DFT results

Q: What does r2SCAN give for substitutional In on the Si site in zinc metasilicate ilmenite (substituted fraction x = 1/8)?
A: The calculated widest gap near the Fermi level is 3.903 eV and the calculated gap between filled and empty levels is 0.000 eV.

Task: estimate the PBEsol result for ScAg5O9 [P1] (middle pair).
Answer: calculated widest gap near the Fermi level 0.321 eV and calculated gap between filled and empty levels 0.321 eV